Computed values

Compound  Symmetry  System  Functional  Remark  Result
gold monofluoride  Pnma  at 600 K  r2SCAN+rVV10  -  phonon frequency below which 50% of the heat is carried 64 cm-1; phonon frequency below which 90% of the heat is carried 159 cm-1
Au1 La1 Sb1  P6_3/mmc  -  HSE06 + SOC  -  intrinsic carrier concentration at 300 K 2.1e+19 cm^-3; intrinsic carrier concentration at 600 K 4.2e+19 cm^-3; intrinsic carrier concentration at 900 K 7.6e+19 cm^-3
Ba3 F10 Hf1  Cmcm  -  r2SCAN meta-GGA  -  centroid of the Ba-projected phonon DOS 103 cm-1; centroid of the Hf-projected phonon DOS 171 cm-1; centroid of the F-projected phonon DOS 271 cm-1
C9H9Br2CuN2  C2/m  -  r2SCAN + SOC  The undoped crystal's own electrons and holes change the coefficient by 10 μV/K or more up to 10¹⁹ per cm³ at 300 K, up to 10²¹ at 600 K and up to 10²¹ at 900 K, and the second set's often at heavier doping and lower temperature too. Those values, of which some even have their sign reversed, hang on the gap, and on giving electrons and holes the same relaxation time. r2SCAN usually makes a gap too narrow. HSE06 gives these bands a gap of 1.19 eV; The holes are so heavy that they may hop rather than move in bands, which the calculation assumes  intrinsic conductivity per relaxation time σ/τ at 300 K along the least conductive axis 0.0040 ×10¹⁸ per Ω m s; intrinsic conductivity per relaxation time σ/τ at 600 K along the least conductive axis 0.10 ×10¹⁸ per Ω m s; intrinsic conductivity per relaxation time σ/τ at 900 K along the least conductive axis 0.24 ×10¹⁸ per Ω m s